Simulation summary

Ag3AsO4 (silver(I) arsenate) (P-43n, #218), Al(Ag), 8.33% Al / r2SCAN / density of states within about 0.4 eV of the Fermi level 0.055 states/eV per atom
Co3Cu4Al7 (P4/mmm, #123) / LDA / density of states within about 0.4 eV of the Fermi level 0.389 states/eV per atom / spin polarisation near the Fermi level -0.19 % / largest spin moment on one atom 0.323 μB
Ru7CoAl8 (Cmmm), Fe substituting for Ru (site 1 of 4), 1 in 14 / r2SCAN (remark: doubtful) / density of states within about 0.4 eV of the Fermi level 0.597 states/eV per atom / spin polarisation near the Fermi level 0.54 % / net spin moment of the cell 2.75 μB / largest spin moment on one atom 2.970 μB
CaRuO3 (calcium ruthenium trioxide) (P6322, #182), Y(Ca), 1 in 6 / AM05 / density of states within about 0.4 eV of the Fermi level 0.576 states/eV per atom
Ta4Mo4S2Se13I (Cm) / HSE03 / density of states within about 0.4 eV of the Fermi level 0.350 states/eV per atom
Ba2Ir3O8 (C2/m, #12) / r2SCAN / density of states within about 0.4 eV of the Fermi level 0.438 states/eV per atom
NbIrCu4 (F-43m, #216), neutral Cu(Ir), 24-atom cell / r2SCAN+SOC / density of states within about 0.4 eV of the Fermi level 0.419 states/eV per atom
CaCo6As4 (P-6m2, #187), Rh(Co) (11-fold site), 1 in 18 / HSE06 (remark: doubtful: the cell isn't fully relaxed) / density of states within about 0.4 eV of the Fermi level 0.382 states/eV per atom
Hf5ZrC3N3 (P3m1, #156), neutral V(Hf) (site 5 of 5), 36-atom cell / r2SCAN+SOC / density of states within about 0.4 eV of the Fermi level 0.154 states/eV per atom
Ir4Co6NiPtAl4 (Fmmm) / r2SCAN / density of states within about 0.4 eV of the Fermi level 0.571 states/eV per atom / spin polarisation near the Fermi level -44.01 % / largest spin moment on one atom 1.922 μB
Pd2NiZn (Fm-3m), Ag substituting for Pd, 1 in 16 / PBEsol / density of states within about 0.4 eV of the Fermi level 1.261 states/eV per atom / spin polarisation near the Fermi level -36.18 % / net spin moment of the cell 3.448 μB / largest spin moment on one atom 0.400 μB
PtPS (P213, #198) / HISS / density of states within about 0.4 eV of the Fermi level 0.386 states/eV per atom
RhAg2F8 (C2/m, #12) / PBEsol / density of states within about 0.4 eV of the Fermi level 0.642 states/eV per atom / spin polarisation near the Fermi level -32.58 % / largest spin moment on one atom 0.771 μB
TiTa5W6 (Immm, #71) / vdW-DF2 / density of states within about 0.4 eV of the Fermi level 0.897 states/eV per atom
Sc2Mn2CSi2 (I4/mmm, #139), neutral C(Si), 35-atom cell / PBEsol / density of states within about 0.4 eV of the Fermi level 0.785 states/eV per atom / spin polarisation near the Fermi level -2.52 % / net spin moment of the cell 4.196 μB / largest spin moment on one atom 0.526 μB
NbRh (Pmma, #51) / LDA / density of states within about 0.4 eV of the Fermi level 0.906 states/eV per atom